First-principles data

[r²SCAN+D3(BJ)-ATM] Cd7 Hg1 S6 Te2 [P3m1, No. 156], V_S⁰ (site 2 of 6), 48-atom cell, from the pure elements: formation energy = 3.06 eV